{"compound": "the first transition state in the aqueous oxidation of the Ge-Si bond of Ge(OH)2-Si on an edge of a ten-atom cage cut from silicon and capped with H, as on a (100) face, with Si elsewhere (a cluster model of SiGe) by H2O2", "system": "3 further explicit waters, etchant at 1 mol/L, multistep oxidation; at this point: Si-O forms and 2 H transfers", "method": "ωB97M-V/SMD//B3LYP-D4", "Ge-Si WBO (bond to leaving group)": 0.88, "intrinsic atomic orbital partial charge on the central germanium atom [e]": 0.81, "IAO charge on the leaving Si [e]": 0.37}
{"compound": "monoclinic HfO₂", "space_group": "P2₁/c", "system": "calcium-for-hafnium substitution complexed with a tantalum-for-hafnium substitution, charge 0, spin 1/2, about C1 symmetry, nucleus: Hf with 7 O at 2.02 to 2.36 Å, 2.04 Å from the atom with the most spin", "method": "r²SCAN on HSE06 geometries", "remark": "this charge is never the stable one", "site spin magnetisation (Voronoi-cell integration) [electrons]": -0.014}
{"compound": "a 2-atom Nb cluster on bare cubic TaN(100), distorted", "system": "lowest form found, unreacted with the surface", "method": "r²SCAN+rVV10", "remark": "this method missed its lab check; the program warned about an electronic state; the slab's magnetism may be an artefact; a soft, vacancy-free slab, unlike the real crystal", "energy per atom relative to the bulk metal [eV]": 1.76, "Eb/n relative to isolated gas-phase atoms (positive = bound) [eV]": 5.00}
{"compound": "gaseous N2F2", "system": "name: difluorodiazene", "method": "binary-encounter-Bethe (BEB) theory on Hartree-Fock orbitals with an ωB97M-V threshold", "remark": "not checked against measurements", "total electron ionization cross section at 15 eV [Å²]": 0.0393, "total electron ionization cross section at 20 eV [Å²]": 0.472}
{"compound": "gaseous GaH2Ph", "system": "name: dihydrido(phenyl)gallium", "method": "binary-encounter-Bethe (BEB) theory on G0W0 levels//ωB97X-D3(BJ)", "remark": "not checked against measurements", "E(σ_max) for electron-impact ionization [eV]": 71}
{"compound": "rutile TiO₂", "space_group": "P4₂/mnm", "system": "zinc-for-titanium substitution, μ_tot(q = -1) = 1 μB, μ_tot(q = -2) = 0 μB", "method": "HSE06 hybrid DFT", "remark": "one charge is never the lowest (negative U); depends on the cell's size; from an extrapolated curve; such barriers missed their lab check, and real ones can be far lower", "Eb (Marcus), electron capture, q = -1 [eV]": 0.53}
{"compound": "a-GaZnO (Ga:Zn = 2:1)", "system": "Zn atom (bonded to 4 O; 3.35 Å from the defect) at an O vacancy (charge +2; the missing O was bonded to 2 Ga and 1 Zn; nearest metals Ga at 2.1 Å, Zn at 2.1 Å, Ga at 2.5 Å, Zn at 2.8 Å and Ga at 3.1 Å)", "method": "r2SCAN meta-GGA", "remark": "such values missed their lab check; a learned potential made the glass; includes a lasting rearrangement of the glass", "⁶⁷Zn NMR quadrupolar coupling parameter C_Q [MHz]": -20.8, "EFG asymmetry parameter η": 0.72}
{"compound": "a-InZnO (In:Zn = 5:1)", "system": "O atom (bonded to 3 In and 1 Zn; 3.37 Å from the defect) at an O vacancy (charge 0; the missing O was bonded to 2 In and 2 Zn; nearest metals In at 1.6 Å, Zn at 1.9 Å, In at 2.2 Å, Zn at 2.7 Å and In at 3.8 Å)", "method": "r2SCAN meta-GGA", "remark": "not checked against measurements; a learned potential made the glass; it may ionize in a larger cell; with the core hole its sign may differ", "initial-state O 1s core-level binding energy shift relative to the O average in the defect-free film [eV]": 0.39, "initial-state chemical shift of the O 1s XPS binding energy from the same atom's defect-free value [eV]": 0.07}
{"compound": "Al(acac)Cl adsorbed on Al-terminated NiAl(100)", "system": "acac: acetylacetonate", "method": "RPBE//rev-vdW-DF2", "remark": "the same calculation in rev-vdW-DF2 missed its lab check", "reaction energy of formation from solid aluminum and the gases CH₄, H₂O, HCl and H₂ [eV]": 2.12}
{"compound": "amorphous In-Ga-Zn-O (In:Ga:Zn = 1:4:1)", "system": "Ga atom (bonded to 4 O; 3.56 Å from the defect) at interstitial H (charge +1; as a hydroxyl; nearest metals Ga at 2.4 Å, Ga at 2.6 Å, In at 2.6 Å, Zn at 2.8 Å and In at 3.3 Å)", "method": "LAK on r²SCAN geometries", "remark": "such values missed their lab check; a learned potential made the glass; includes a lasting rearrangement of the glass", "C_Q(⁷¹Ga) [MHz]": 14.7}
{"compound": "vacancy-compensated Zn-doped Hf₀.₅Zr₀.₅O₂ in the antipolar Pbca structure, 3.12% Zn on cation sites, 1.56% V_O on O sites", "system": "polar-phase (001) in-plane lattice, ε∥ = -2%, this phase in its lowest-energy epitaxial orientation, single quasirandom Zr₁₆Hf₁₅ZnO₆₃ supercell", "method": "HSE06 on r²SCAN+rVV10 geometries", "remark": "not checked against measurements", "highest occupied energy level vs. that of the ferroelectric Pca2_1 film, aligned on the anions [eV]": -0.11, "CBO with respect to the polar Pca21 film, aligned at the anions [eV]": 0.01}
{"compound": "Ti₂AlC", "space_group": "P6₃/mmc", "system": "zinc hopping between interstitial positions", "method": "RPBE on r²SCAN geometries", "remark": "not checked against measurements", "in-plane migration barrier, (001) plane [eV]": 0.28, "upper bound on the barrier to 3D long-range migration, Em [eV]": 6.68, "formation energy of the highest transition state for Zn migration, referenced to bulk Zn [eV]": 0.88}
{"compound": "Ga vacancy near the GaN(0001)/Al₂SiO₅ interface", "system": "6.1 Å into the GaN from interface 1 (Ga-face (0001) GaN against Al₂SiO₅), site bonded to 4 N", "method": "r2SCAN meta-GGA", "remark": "one site in one model; the same calculation in HSE06 missed its lab check", "effective U for charge state -1 [eV]": 0.41, "effective U for charge state -2 [eV]": 0.41}
{"compound": "NbF₅(NH₃)(g) dissociating to NbF₅(g) and NH₃(g)", "method": "CCSD(T)//ωB97X-D3(BJ)", "remark": "not checked against measurements", "bond strength (BDE, 0 K) [eV]": 1.23}
{"compound": "monoclinic Ga₂O₃", "system": "selenium-for-oxygen substitution, O site, CN = 3 (Ga), d_avg = 1.91 Å, M = 1 μB (q = +3), 0 μB (q = +2)", "method": "HSE06 + one-dimensional multiphonon theory", "remark": "one charge is never the lowest (negative U); other routes probably dominate; depends on where the coupling is taken; such values missed their lab check badly, and real capture can be far faster", "σn(T = 300 K) for direct multiphonon capture of an electron at a defect of charge +3 [cm²]": 1.6e-22, "σn(T = 150 K) for direct multiphonon capture of an electron at a defect of charge +3 [cm²]": 1.6e-24, "σn(T = 450 K) for direct multiphonon capture of an electron at a defect of charge +3 [cm²]": 6.9e-21, "nonradiative electron capture coefficient at 300 K, direct multiphonon emission, for a center initially in charge state +3 [cm³/s]": 3.5e-15, "activation energy of the electron capture cross-section near 300 K, charge state +3 [eV]": 0.23}
{"compound": "interstitial hydrogen in amorphous indium silicon oxide (In:Si = 14:1)", "system": "152-atom model no. 4, EF = E_CBM, chemical potential from ½H₂", "method": "DD-PBE0", "remark": "a learned potential made the glass; not checked against measurements", "formation energy of the energetically most favourable site, charge +1 [eV]": -1.03, "formation energy E_f at the most favorable site for charge -1, with the -1 state restricted to the hydride [eV]": 1.21}